Simulation summary

When Li on Zn's site in Zn2SnO4 (P4122) (on the 4a site with 6 O neighbours at a mean 2.12 Å) is calculated with r²SCAN, the minimum Li–O interatomic distance in charge state 0 is 2.03 Å and the Li off-site displacement, q = 0 is 0.02 Å.
We ran HSE06 on Li incorporated on the Mg sublattice (LiMg) in MgZnO2 (Pmc2_1) (atomically ordered alloy) and found that its minimum Li–O interatomic distance in charge state +1 is 1.85 Å, its Li off-site displacement, q = +1 is 0.33 Å, its minimum Li–O interatomic distance in charge state 0 is 1.89 Å, its Li off-site displacement, q = 0 is 0.26 Å, its minimum Li–O interatomic distance in charge state -1 is 1.97 Å and its Li off-site displacement, q = -1 is 0.02 Å.
We ran r²SCAN on Li incorporated on the Ti sublattice (LiTi) in tetragonal barium metatitanate (P4mm) (remark: the perfect host is probably unstable at 0 K; this charge state isn't settled) and found that its minimum Li–O interatomic distance in charge state 0 is 1.86 Å and its Li off-site displacement, q = 0 is 0.57 Å.